FrMnF4 (space group P4/n) | r²SCAN+U | avg. Bader vol. (Fr): 36.5 Å3 | avg. Bader vol. (Mn): 7.8 Å3 | avg. Bader vol. (F): 14.9 Å3
CdCaRb₂As₂ (space group P4̄m2) | r²SCAN+rVV10 | occupation n_4p per As atom: 4.8 | occupied As 4p band centre relative to the VBM: -0.91 eV
Au₃Nb₁₃ (space group Amm2) | r²SCAN | smallest niobium–niobium separation d_min: 2.76 angstrom | minimum Nb–Au interatomic distance: 2.77 angstrom
C15 CaNi2 (space group Fd-3m) | r²SCAN | avg. Bader vol. (Ca): 12.5 Å3 | avg. Bader vol. (Ni): 16.3 Å3